Within rev-vdW-DF2, a neutral vacancy on the niobium sublattice (VNb) (site 4 of 5) in Nb12Pd3In (Pmmm, orthorhombic) (supercell size: 32 atoms) is found to have a density of states within about 0.4 eV of the Fermi energy of 1.081 states/eV per atom.

Sn3Si4C3 (P1, triclinic) was studied in r2SCAN, where its density of states within about 0.4 eV of the Fermi energy equals 0.180 states/eV per atom.

Within SCAN+rVV10, Cs2IrCl4Br2 (I4/mmm, tetragonal) is found to have a density of states within about 0.4 eV of the Fermi energy of 0.564 states/eV per atom, a spin polarisation near the Fermi level of -45.56 % and a largest atomic spin magnetic moment of 0.605 μB.

SrCuO2 (Cmcm, orthorhombic) was studied in WC, where its density of states within about 0.4 eV of the Fermi energy equals 0.163 states/eV per atom.

A 2D sheet of W2SnTeS3Se2 was studied in PBEsol (remark: doubtful), where its density of states within about 0.4 eV of the Fermi energy equals 0.279 states/eV per atom and its mixing enthalpy ΔH_mix with respect to W2SnS4Se2 and W2SnTe4Se2 in the same 2D structure equals -19.27 meV atom⁻¹.

The (11-20) surface of LiNbO3-type MgTiO3 (R3c) (7.6 Å film) was studied in LDA, where its valence band maximum below the vacuum level equals 7.3 eV.

Within r2SCAN, W substituting for Zr in HfZr2TiSi8 (Amm2) (1 in 8) is found to have an energy of substitution of 2.8 eV.

Sr2PdZn(11-20) (R3m, rhombohedral) (4.4 Å thick film) was studied in SevenNet-0 (machine-learned potential), where its E_surf equals 0.4 J/m^2.

Within LDA, NpTe (Fm-3m, cubic) is found to have a density of states within about 0.2 eV of the Fermi energy of 4.519 states/eV per atom, an average v_F of 0.771 10⁵ m/s, a spin polarisation near the Fermi level of 89.07 % and a largest atomic spin magnetic moment of 3.813 μB.

A neutral vacancy on the phosphorus sublattice (VP) (next to 1 Ga and 3 In) in ordered In0.5Ga0.25Al0.25P (Pc, monoclinic) (supercell size: 32 atoms) was studied in r2SCAN+D3(BJ)-ATM, where its computed largest gap near E_F equals 0.871 eV and its computed energy of the lowest unoccupied state relative to the highest occupied state equals 0.000 eV. In the lab, undoped In0.5Ga0.25Al0.25P (alloy, F-43m) shows a band gap of 2.25 eV (disordered alloy, at direct-indirect crossover composition).

Within PBEsol, ordered Ba0.75Sr0.25O (Cmmm, orthorhombic) (remark: doubtful) is found to have an average electron effective mass of 0.51 m_e.

Within LDA, ordered Cd0.8Hg0.2Se(11-20) (R3m, rhombohedral) (4.3 Å thick film) is found to have an electron affinity χ of 4.1 eV.

Within HISS, bcc V is found to have a density of states within about 0.2 eV of the Fermi energy of 1.299 states/eV per atom and an average v_F of 5.221 10⁵ m/s.

A neutral vacancy on the aluminum sublattice (VAl) in ordered In0.5Al0.5As0.5Sb0.5 (R3m, rhombohedral) (supercell size: 28 atoms) was studied in HSE06 (remark: doubtful: a hybrid seldom loses a moment, so this one has probably kept a false state from its start), where its computed largest gap near E_F equals 0.369 eV, its computed energy of the lowest unoccupied state relative to the highest occupied state equals 0.000 eV, its total spin moment m_s of the cell equals 0.000 μB and its largest atomic spin magnetic moment equals 0.000 μB.

Within LAK, Rh substituting for Cr in C11b Cr2Al (I4/mmm) (1 in 18) is found to have a density of states within about 0.4 eV of the Fermi energy of 0.621 states/eV per atom.

Within TM, arsenic at the germanium position (AsGe) in Y2GeO5 (C2/c, monoclinic) (sublattice concentration 1/4) is found to have a computed largest gap near E_F of 2.193 eV and a computed energy of the lowest unoccupied state relative to the highest occupied state of 0.842 eV.